Within r²SCAN on r²SCAN+rVV10 geometries, a surface Ru atom (bonded to 9 Ru, and to O of the adsorbate; level with the adsorbate-free surface's top heavy atom; one of 3 alike) beside intact adsorbed O2 on adsorbate-free Ru(0001) (adsorbate coverage of 0.99 per nm²) (remark: at best metastable, as a reacted form is lower) is found to have an atoms-in-molecules (AIM) charge on Ru in the ground state of 0.17 e, a Bader charge of Ru with the core hole (hole charge included) of -0.12 e and a difference between the highest and lowest initial-state Ru 3d5/2 shifts of like atoms of 0.09 eV.
Within ωB97M-V/C-PCM//B3LYP-D4, the aqueous cleavage of the B-O bond of B(OH)2-OPO(OH)2 (a cluster model of borophosphosilicate glass) by water (helped by H3PO4) (3 extra explicit H2O, [etchant] = 1 M, associative pathway) (remark: this method missed its lab check; the change with temperature is unreliable) is found to have a decadic logarithm of the Eyring–Polanyi rate per bond in s⁻¹ at 80 °C with etchant at 1 mol dm⁻³ of 6.5 and a decadic logarithm of the Eyring–Polanyi rate per bond in s⁻¹ at 160 °C with etchant at 1 mol dm⁻³ of 5.5.
Within optB88-vdW//rev-vdW-DF2, Al(CH3)3Cl adsorbed on Al-terminated Al3Ta(110) (remark: the same calculation in rev-vdW-DF2 missed its lab check) is found to have a reaction energy to form it from solid aluminum and gaseous CH$_{4}$, HCl and H$_{2}$ of -0.76 eV.
Within ωB97M-V//ωB97X-D3(BJ), gaseous W(O)H2 (name: dihydridooxotungsten) (remark: not checked against measurements; a ground state's spin is unsure) is found to have an adiabatic electron affinity of 1.32 eV and a first VDE of the corresponding monoanion of 1.37 eV.
an O vacancy near the interface of amorphous Al2O3 on amorphous In3GaZn2O8 (0.6 Å into the amorphous In3GaZn2O8 from interface 2, total charge +2, reaction: H in the O vacancy + H on a nearby anion → the vacancy + H2) was studied in DFT-HSE06 (remark: one path at one site in one model; the reactants have a lower arrangement; not checked against measurements), where its barrier for the forward reaction equals 1.16 eV.
Al on the N site in wurtzite AlN (charge +1, spin 3/2, about C3v symmetry, nucleus: Al with 3 N at 1.85 to 1.86 Å and 1 Al at 2.37 Å, 2.37 Å from the atom with the most spin, mean of 3 alike) was studied in DD-PBE0 on HSE06 geometries, where its ²⁷Al quadrupolar coupling constant equals 8.43 MHz and its Voronoi spin population of the atom equals 0.243 electrons.
Within LAK, Bi$_{2}$Nb$_{3}$S$_{6}$ in No. 193 (r²SCAN geometry) is found to have a ρλ along the a axis at constant λ of 28.5 ×10⁻¹⁶ Ω m², a resistivity–mean free path product for transport along c, constant-λ approximation of 53.2 ×10⁻¹⁶ Ω m² and a resistivity-mean free path product ρλ in the constant-λ approximation (from the orientationally averaged conductivity) of 33.7 ×10⁻¹⁶ Ω m².
Within DD-r²SCAN, Li hopping between interstitial positions in Cu$_{2}$O in No. 224 (path: the lowest for long-range travel, charge +1) (remark: not checked against measurements) is found to have a diffusion energy barrier of 0.03 eV, a migration volume (positive if pressure raises the barrier) of 2.0 Å³, a minimum ∂E$_{m}$/∂ε$_{biax}$ over orientations, (001) plane, tensile strain positive of -11 meV/%, a biaxial strain sensitivity of the activation energy for migration, (001) plane, tension positive, signed maximum over orientations of 8 meV/%, a minimum strain derivative of the migration barrier over orientations, uniaxial stress along [110] (tensile strain positive) of -21 meV/% and a highest change in migration barrier per unit tensile strain over all orientations, uniaxial stress along [110] of 15 meV/%.
Te on O's site in β-Ga2O3 in C2/m (on the O site with 3 Ga neighbours at a mean 1.91 Å, net spin 0 μB at charge +4 and 1 μB at charge +3) was studied in HISS + one-dimensional multiphonon theory with HSE06 coupling (remark: the same atoms are lower as another defect; a lower electronic state was found; one charge is never the lowest (negative U); one vibration describes it poorly; an unsure charge correction; from an extrapolated curve; such values missed their lab check badly, and real capture can be far faster), where its electron capture cross section by direct multiphonon emission at 300 K for the defect in charge state +4 equals 3.6e-14 cm².
an isolated neutral K–Xe atom pair (most stable electronic state found, plus sign indicates excess positive charge on the Xe side) was studied in scalar-relativistic r²SCAN, where its dipole moment at a separation of 0.6 Å equals -3.22 D, its dipole moment at a separation of 0.7 Å equals -1.18 D, its dipole moment at a separation of 0.8 Å equals -1.27 D, its dipole moment at a separation of 0.9 Å equals -1.36 D, its dipole moment at a separation of 1 Å equals -1.27 D and its dipole moment at a separation of 1.1 Å equals 0.57 D.
Within RPBE//r²SCAN+rVV10, the etch step *ReO + *O → ReO2(g) (the Re is an adatom, and takes O from the terrace) on Re(0001) + 3.8 O nm⁻² (terrace) (surface unit cell of 1.05 nm²) (remark: not checked against measurements; the open-shell product is less sure) is found to have a net reaction energy after product desorption of 4.31 eV, a product desorption energy of 4.04 eV and a desorption energy of the gas-phase product from its most stable adsorbed configuration found of 4.55 eV.
Within LAK on r²SCAN geometries, bismuth-doped silicon (Fd-3m) with a substitutional dopant concentration of 2.3×10²⁰ cm⁻³ (0.463 at.%) (periodic charge-neutral doping, pristine r2SCAN lattice constants, SOC not included) (remark: the same calculation in HSE06 missed its lab check) is found to have a theoretical doping-induced change in the separation of the host-like conduction and valence band edges of -0.026 eV.
MoO2Br2 adsorbed on β-Si$_{3}$N$_{4}$(0001) with 6.0 OH/nm² and 6.0 NH/nm² (1.50 nm² surface unit cell) was studied in transition-state theory on HSE06-D3(BJ)//r²SCAN+rVV10 (remark: not checked against measurements; the slab has a lower form), where its activation energy of non-dissociative desorption at 250 °C (Arrhenius) equals 0.83 eV, its log10 of the molecular desorption rate constant in s⁻¹ at 150 °C equals 8.0, its log10 of the molecular desorption rate constant in s⁻¹ at 250 °C equals 10.0, its log10 of the molecular desorption rate constant in s⁻¹ at 350 °C equals 11.2 and its log10 of the molecular desorption rate constant in s⁻¹ at 450 °C equals 12.2.
Within HISS, silicon dangling bond with two N neighbors and one O neighbor, near the interface between Si(001) and Si$_{4}$O$_{5}$N$_{2}$ (distance from interface 1 into the amorphous Si$_{4}$O$_{5}$N$_{2}$: 4.1 Å) (remark: one site in one model; one charge is only metastable; the same calculation in HSE06 missed its lab check) is found to have an energy of the 0/-1 charge transition level above the valence-band maximum of silicon of 1.68 eV.
the Σ11 (441)/(-2-25)[1-10] asymmetric tilt grain boundary in bcc Ta was studied in DFT-r2SCAN (remark: may depend on the cell's size), where its radius of the largest interstitial hole, to the nearest nucleus equals 2.14 Å.
Within DFT-r2SCAN, the Σ7 (111) twist grain boundary in diamond-cubic Ge (remark: not checked against measurements; may depend on the cell's size) is found to have a work of separation from the relaxed surface energies of the pristine crystal of 2.08 J/m2.
An O atom (bonded to Mo, and to Ga of the surface) of intact adsorbed MoO2Cl2 on clean surface of InGaZnO$_{4}$ in the amorphous phase (adsorbate coverage of 0.86 per nm²) was studied in r²SCAN ΔSCF on r²SCAN+rVV10 geometries (remark: not checked against measurements; one small patch, and a learned potential made the glass; partly dissociated, with a bond stretched by over 18%; at best metastable, as a reacted form is lower), where its initial-state component of the O 1s binding energy shift with respect to O bound to Mo in gaseous MoO$_{2}$Cl$_{2}$ equals 0.30 eV.
Within HSE06 on r²SCAN geometries, an O atom (neighbours Ga at 1.83 Å (which has 4 O), Zn at 2.00 Å (4 O), Zn at 2.04 Å (4 O), Ga at 2.21 Å (4 O); 3.37 Å from the defect) at an O vacancy (charge +1; the missing O was bonded to 2 Ga and 1 Zn; nearest metals Ga at 1.8 Å, Zn at 2.0 Å, Ga at 2.7 Å, Ga at 3.5 Å and Ga at 3.6 Å) in amorphous Ga-Zn oxide (Ga:Zn = 1:1) (remark: not checked against measurements; a learned potential made the glass; this form is never the stable one in HSE06) is found to have a ¹⁷O isotropic hyperfine coupling constant of -39.9 MHz, a smallest-magnitude principal value of the ¹⁷O hyperfine tensor of -32.3 MHz, a principal value of A(¹⁷O) with the second-largest magnitude of -32.4 MHz and a largest-magnitude ¹⁷O A-tensor principal component of -55.2 MHz.
an isolated neutral Sc–Ta atom pair (lowest state identified, atoms colliding head-on, vs. initial relative kinetic energy) was studied in scalar-relativistic Hartree-Fock (remark: not checked against measurements; lacks spin-orbit coupling, which matters here), where its distance of closest approach at 3 eV equals 1.991 Å, its distance of closest approach at 10 eV equals 1.630 Å, its distance of closest approach at 30 eV equals 1.365 Å and its distance of closest approach at 100 eV equals 1.080 Å.
Within DFT-PBEsol, wurtzite ZnO containing 66.7 at.% magnesium relative to total cations (0% biaxially strained (0001) film, disorder represented by a single Mg$_{32}$Zn$_{16}$O$_{48}$ SQS, concerted polarization flip through the flat-layered hexagonal structure) (remark: the same calculation in r2SCAN+rVV10 missed its lab check; real films switch at far lower fields) is found to have an E$_{c}$ (intrinsic, max. path slope, forward) of 19.2 MV/cm and a theoretical intrinsic coercivity from the steepest slope of the polarization-reversal path, backward of 18.9 MV/cm.
Within rev-vdW-DF2, breakdown of CCHCHC(C)CC already adsorbed on iridium (211) into CCHCHC(C)C* and adsorbed C (remark: not checked against measurements) is found to have a surface reaction energy ΔE, each adsorbate in its own cell of -0.23 eV.
Within LC-ωPBE-D3(BJ)/SMD//B3LYP-D4, the hydrolytic scission of the Si–N linkage of Si(OSiH$_{3}$)$_{2}$(OH)-NHSiH$_{3}$, a molecular model of silicon oxynitride, facilitated by H$_{3}$PO$_{4}$ in aqueous medium (3 extra explicit H2O, [etchant] = 1 M, associative pathway) (remark: this method missed its lab check; the change with temperature is unreliable; ωB97M-V's Si-N barriers are far below those from measured etch rates) is found to have a decadic logarithm of the Eyring–Polanyi rate per bond in s⁻¹ at 80 °C with etchant at 1 mol dm⁻³ of 2.7 and a decadic logarithm of the Eyring–Polanyi rate per bond in s⁻¹ at 160 °C with etchant at 1 mol dm⁻³ of 2.6.
Within DFT-r2SCAN, an O atom (bonded to 4 Zn; 3.14 Å from the defect) at an O vacancy holding one H (charge -1; as H on metal; the missing O was bonded to 4 Zn; nearest metals Zn at 1.8 Å, Zn at 1.8 Å, Zn at 2.2 Å, Zn at 2.7 Å and Zn at 3.3 Å) in amorphous Ga-Zn-O with Ga:Zn = 1:5 (remark: such values missed their lab check; a learned potential made the glass; metals trap two of the electrons, and in HSE06 such forms are almost never as stable as charge +1) is found to have a ¹⁷O NMR quadrupolar coupling parameter C_Q of -3.38 MHz and a η (EFG) of 0.39.
A surface Hf atom (bonded to 6 O, and to O of the adsorbate; 1.5 Å below the adsorbate-free surface's top heavy atom) beside the adsorbed product of the step O-H* + Hf(MeCp)2Me(OMe) → O-Hf(MeCp)2(OMe)* + CH4 on ($\bar{1}$11)-oriented monoclinic HfO$_{2}$ after surface hydroxylation (2.3 × 10¹⁴ terminal and 2.3 × 10¹⁴ bridging OH groups/cm²) (adsorbate coverage of 0.76 per nm²) was studied in PBEsol ΔSCF on r²SCAN+rVV10 geometries (remark: its lab check passed, but had no case like this; its calibration, in a metal, may not carry over; the product may have lower forms; less sure for a transition metal in a compound), where its Hf 4f7/2 core-level binding energy (CLBE, from the surface's pre-adsorption vacuum level, aligned to one measured peak) equals 21.14 eV.
Ti-doped t-ZrO$_{2}$ (P42/nmc, 6.25% Ti on cation sites) (coherent with the (111) plane of the polar phase at -3% biaxial strain, in its own most stable orientation, one SQS supercell (Zr$_{30}$Ti$_{2}$O$_{64}$)) was studied in DFT-r2SCAN (remark: not checked against measurements; the tetragonal cell is distorted, and is tetragonal only on average), where its ε$_{∞}$ (mean) equals 4.98.
the reaction GaH(OH)(g) + e⁻ → Ga(OH)(g) + H⁻(g) was studied in CCSD(T)//ωB97X-D3(BJ) (remark: not checked against measurements), where its thermodynamic threshold (T = 0 K) equals 0.29 eV.
Within r²SCAN+rVV10, GeCl4 adsorbed on H-passivated Si(100)-2×1 with each dimer atom bonded to one H (1.18 nm² surface unit cell) is found to have a closest Ge···H contact, Ge of the molecule to H of the surface of 3.10 Å.
[Ag(SO$_{4}$)(H$_{2}$O)$_{3}$]⁻ in aqueous solution (distorted tetrahedral, singlet, ligand bound by 1 sulfuryl O; ligand, in any protonation state: sulfate) was studied in B3LYP-D4/C-PCM with no outer waters (remark: a structure keeps a stray imaginary mode), where its highest harmonic frequency equals 3829 cm^-1.
AlI on the (321) surface of molybdenum was studied in detailed balance with unit sticking on rev-vdW-DF2 (remark: this method missed its lab check on binding energies), where its base-10 logarithm of the desorption rate constant in s⁻¹ at 200 °C equals -26.5, its base-10 logarithm of the desorption rate constant in s⁻¹ at 300 °C equals -19.0 and its base-10 logarithm of the desorption rate constant in s⁻¹ at 400 °C equals -13.8.
Within HSE06 + Boltzmann transport with a constant mean free path, RhPb2 in I4/mcm (r2SCAN structure) (remark: the same calculation in r2SCAN missed its lab check; the mean Hall coefficient's sign depends on the scattering that is assumed) is found to have an ordinary R$_{H}$ (B ∥ a, B → 0, 295 K) of 1.12 ×10⁻¹⁰ m³/C, an ordinary part of the weak-field Hall coefficient at 295 K for H//c (R$_{H}$ < 0 if electron-like) of -2.63 ×10⁻¹⁰ m³/C and a direction-averaged ordinary low-field Hall coefficient R$_{H}$ at 295 K (negative for electrons) of -0.133 ×10⁻¹⁰ m³/C.
Within r²SCAN+rVV10, Ga/Ta co-substituted ZrO$_{2}$ (monoclinic, P21/c) with cation fractions of 12.5% and 12.5%, respectively (fully relaxed Zr$_{24}$Ga$_{4}$Ta$_{4}$O$_{64}$ supercell, one special quasi-random structure) is found to have an effective coordination number of O of 3.3 and a mean interatomic distance from O to its bonded neighbors of 2.102 Å.
initially bare bixbyite In2O3(111), after replacing 5.1 O per nm² by S (surface unit cell of 1.78 nm²) was studied in r²SCAN+rVV10, where its valence band maximum of the slab's upper half relative to vacuum equals -6.72 eV and its LUMO level of the upper half of the slab relative to vacuum equals -4.36 eV.